- tetragonal CdMg₂Se₄Sn [P4/mmm, tetragonal]: MACE-MPA-0 (machine-learned potential) lowest optical phonon at the zone centre (negative if imaginary) 33.47 cm⁻¹
- monoclinic Si₂TaTi [Pm, monoclinic]: PET-MAD-S 1.6 (machine-learned potential) lowest optical phonon at the zone centre (negative if imaginary) -95.44 cm⁻¹
- ε-iron: DFT-PBE lowest optical phonon at the zone centre (negative if imaginary) 238.9 cm⁻¹
- In3GaTeSe3 [P3m1], at 1 GPa: PBE+D3(BJ) lowest optical phonon at the zone centre (negative if imaginary) 19.14 cm⁻¹
- CdZnMn4O8 [F222]: MACE-MPA-0 (machine-learned potential) (remark: doubtful) lowest optical phonon at the zone centre (negative if imaginary) 106.3 cm⁻¹
- rhombohedral BrMg₂P [R3m, rhombohedral]: DFT (LDA) lowest optical phonon at the zone centre (negative if imaginary) 51.67 cm⁻¹
- Ga2AlSb3 [P3m1], +1% biaxial strain in the (10-10) plane: DFT-PBEsol lowest optical phonon at the zone centre (negative if imaginary) 28.14 cm⁻¹
- orthorhombic ordered Ta₀.₅Nb₀.₅As [Imm2, orthorhombic], -0.5% biaxial strain in the (001) plane: DFT-PBEsol lowest optical phonon at the zone centre (negative if imaginary) 134.3 cm⁻¹
- rhombohedral AlIn₃NSb₃ [R3m, rhombohedral]: DFT-PBEsol lowest optical phonon at the zone centre (negative if imaginary) 34.98 cm⁻¹
- omega-tantalum: PET-MAD-S 1.6 (machine-learned potential) lowest optical phonon at the zone centre (negative if imaginary) -116.6 cm⁻¹
- InGa2As3 [P3m1], +1.6% biaxial strain in the (10-10) plane: DFT (r2SCAN) lowest optical phonon at the zone centre (negative if imaginary) 47.42 cm⁻¹
- molybdenum disulfide, two-dimensional crystal, +1.6% uniaxial strain in its plane, at right angles to a shortest lattice vector, other dimensions held: DFT-PBEsol lowest optical phonon at the zone centre (negative if imaginary) 282.5 cm⁻¹
- rhombohedral FeLa₂O₆Sc [R3̄, rhombohedral]: DFT-PBE (remark: not the ground state) lowest optical phonon at the zone centre (negative if imaginary) -34.47 cm⁻¹
- trigonal selenium [P3₁21, trigonal], +1.2% shear strain between [0001] and [11-20]: PBE+D3(BJ) lowest optical phonon at the zone centre (negative if imaginary) 126.7 cm⁻¹
- rhombohedral BaMgS₂ [R3̄m, rhombohedral]: DFT-PBEsol lowest optical phonon at the zone centre (negative if imaginary) 110.2 cm⁻¹
- orthorhombic Ga₂N₅Sc₂Y [Imm2, orthorhombic]: PET-MAD-S 1.6+D3(BJ) (machine-learned potential) lowest optical phonon at the zone centre (negative if imaginary) -122.9 cm⁻¹
- rhombohedral ordered In₁.₅Al₀.₅O₃ [R3, rhombohedral]: DFT (LDA) lowest optical phonon at the zone centre (negative if imaginary) 138.5 cm⁻¹
- cubic ordered Cd₂Sn₀.₅Si₀.₅O₄ [F4̄3m, cubic]: SevenNet-l3i5 (machine-learned potential) lowest optical phonon at the zone centre (negative if imaginary) 50.23 cm⁻¹
- marcasite iron disulfide, +2% biaxial strain in the (001) plane, other dimensions held: PET-OMAD-S (machine-learned potential) lowest optical phonon at the zone centre (negative if imaginary) 195.8 cm⁻¹
- rhombohedral aluminum carbide: DFT-PBEsol lowest optical phonon at the zone centre (negative if imaginary) 167.8 cm⁻¹, mean electronic relative permittivity 8.103, long-wavelength refractive index (mean over directions) 2.846; vs experiment: refractive index = 2.7 (at 589 nm, single value)
- CsLaZr2O6 [Amm2]: SevenNet-l3i5 (machine-learned potential) lowest optical phonon at the zone centre (negative if imaginary) -33.65 cm⁻¹
- K2TaVO6 [Fm-3m]: PET-OMAD-S (machine-learned potential) lowest optical phonon at the zone centre (negative if imaginary) -216.2 cm⁻¹
- rhombohedral ClCuGaP [R3m, rhombohedral], +3% uniaxial strain along [0001]: PET-MAD-S 1.6 (machine-learned potential) lowest optical phonon at the zone centre (negative if imaginary) 42.87 cm⁻¹
- orthorhombic N₃Sc₂Y [Immm, orthorhombic]: rev-vdW-DF2 lowest optical phonon at the zone centre (negative if imaginary) 143.8 cm⁻¹
- orthorhombic Ag₂AuIr [Pmm2, orthorhombic]: PET-OMat-S (machine-learned potential) lowest optical phonon at the zone centre (negative if imaginary) 39.07 cm⁻¹
- cubic In₃Y [Pm3̄m, cubic], at 10 GPa: PET-OMAD-S (machine-learned potential) lowest optical phonon at the zone centre (negative if imaginary) 115.5 cm⁻¹
- hexagonal BiLiNa₂O₄ [P6̄m2, hexagonal]: SevenNet-l3i5 (machine-learned potential) lowest optical phonon at the zone centre (negative if imaginary) 69.42 cm⁻¹
- tetragonal tin dioxide [P4₂/mnm, tetragonal], on the lattice of RuO2: DFT (r2SCAN) lowest optical phonon at the zone centre (negative if imaginary) -162.6 cm⁻¹
- cubic Ba₂GaO₆Os [Fm3̄m, cubic]: DFT-PBEsol (remark: not the ground state) lowest optical phonon at the zone centre (negative if imaginary) 127.8 cm⁻¹
- tetragonal PbTe₂Zn [P4̄m2, tetragonal]: DFT (LDA) lowest optical phonon at the zone centre (negative if imaginary) 27.88 cm⁻¹
- double perovskite AgCl₆K₂Sb, at 2 GPa: DFT-PBEsol lowest optical phonon at the zone centre (negative if imaginary) -71.68 cm⁻¹
- trigonal BaGa₂H₂ [P3̄m1, trigonal], +3% uniaxial strain along [0001]: DFT (r2SCAN) lowest optical phonon at the zone centre (negative if imaginary) 91.84 cm⁻¹